Relaxed structures from a DFT study of these cases:
- MoF6 adsorbed on chlorinated monoclinic HfO2(-111), with 2.3 terminal Cl and 6.9 bridging Cl per nm²
- the reaction Cl* + MoF6 → F* + MoF5Cl on chlorinated monoclinic HfO2(-111), with 2.3 terminal Cl and 6.9 bridging Cl per nm²

They can include metastable forms and reference structures, such as a clean host or a free molecule. Learned potentials proposed many of the starting structures, and made any amorphous part.

A slab (Cl24F6Hf36MoO60), relaxed in r2SCAN+rVV10 with the first 42 atoms held:
127
Lattice="11.8704 0 0 -4.9449 11.0328 0 0 0 30" pbc="T T F"
Cl 4.512 2.11 6
Cl -1.092 5.788 6.001
Cl 5.172 9.465 6
Cl -0.351 2.509 6.469
Cl 5.913 6.187 6.468
Cl 0.31 9.863 6.469
Cl 7.944 3.608 6.684
Cl 2.34 7.286 6.684
Cl -3.265 10.963 6.684
Cl 7.888 0.628 6.99
Cl 2.283 4.305 6.99
Cl -3.322 7.982 6.99
O 10.39 0.469 8.192
Hf 9.594 2.335 8.177
O 4.785 4.146 8.191
Hf 3.989 6.012 8.177
O -0.821 7.824 8.192
Hf -1.616 9.69 8.177
Hf 3.752 2.41 8.281
Hf -1.853 6.087 8.281
Hf 4.412 9.765 8.281
O 4.139 0.48 8.472
O -1.466 4.158 8.473
O 4.799 7.835 8.473
Hf 6.124 0.074 8.667
Hf 0.519 3.752 8.666
Hf 6.784 7.429 8.666
O 1.78 2.051 8.759
O 8.045 5.728 8.76
O 2.44 9.406 8.759
Hf 0.452 0.42 8.874
Hf 6.717 4.098 8.874
Hf 1.112 7.775 8.874
O 5.896 2.092 9.122
O 0.29 5.77 9.122
O 6.556 9.447 9.122
O -0.585 2.196 9.509
O 5.68 5.873 9.509
O 0.076 9.551 9.509
O 8.383 2.891 9.671
O 2.778 6.569 9.671
O -2.828 10.246 9.671
O 3.762 2.922 10.388
O -1.848 6.602 10.387
O 4.422 10.274 10.388
O 6.625 0.189 10.746
O 1.02 3.867 10.745
O 7.283 7.547 10.75
O 0.229 0.29 10.985
O 6.493 3.965 10.987
O 0.89 7.645 10.985
Hf 5.445 2.027 11.278
Hf -0.171 5.712 11.281
Hf 6.101 9.386 11.285
O 4.192 0.409 11.443
O -1.413 4.087 11.447
O 4.851 7.762 11.449
Hf -0.273 2.315 11.622
Hf 5.991 5.992 11.625
Hf 0.385 9.672 11.628
Hf 8.528 3.479 11.666
Hf 2.923 7.155 11.666
Hf -2.682 10.836 11.668
O 9.673 1.69 11.827
O 4.066 5.363 11.835
O -1.538 9.051 11.831
Hf 8.432 0.059 11.98
Hf 2.82 3.733 11.976
Hf -2.782 7.421 11.982
O 1.754 1.822 12.295
O 8.018 5.501 12.294
O 2.411 9.175 12.297
O 7.241 1.905 12.511
O 1.631 5.584 12.509
O -3.966 9.274 12.516
O 4.489 2.816 12.885
O -1.111 6.522 12.88
O 5.155 10.188 12.885
O -0.119 2.909 13.64
O 6.129 6.574 13.647
O 0.531 10.274 13.648
O 8.849 3.587 13.745
O 3.24 7.263 13.75
O -2.352 10.969 13.761
O -3.24 7.361 14.144
O 3.036 11.03 14.142
O 2.374 3.677 14.152
Hf 1.544 1.684 14.421
Hf 7.811 5.358 14.412
Hf 2.2 9.038 14.414
O 0.207 0.059 14.504
O 6.477 3.732 14.482
O 0.864 7.419 14.498
Hf 7.742 2.019 14.563
Hf 2.117 5.707 14.556
Hf -3.476 9.384 14.577
O 9.725 1.619 14.797
O 4.094 5.289 14.831
O -1.49 8.984 14.794
Hf 4.515 3.362 14.961
Hf -1.109 7.052 14.991
Hf 5.157 10.718 14.994
Hf -1.354 3.446 15.132
O -2.143 5.31 15.107
Hf 4.903 7.113 15.149
O 4.109 8.977 15.133
O 3.43 1.658 15.224
Hf -0.704 10.811 15.153
Cl 5.993 1.446 16.234
Cl 0.376 5.139 16.248
Cl 6.634 8.817 16.257
Cl 0.307 2.161 16.606
Cl 6.587 5.843 16.601
Cl 0.961 9.51 16.608
Cl 8.589 3.258 16.794
Cl 2.97 6.892 16.814
Cl -2.645 10.563 16.803
F 4.288 3.706 16.916
Cl -1.819 7.335 17.282
Cl 4.437 11.031 17.282
F 3.467 1.888 18.346
F 2.238 3.95 18.348
F 4.404 5.191 18.91
Cl 6.043 3.053 19.201
Mo 3.789 3.481 19.243
F 3.836 2.286 20.642
F 2.981 4.394 20.621
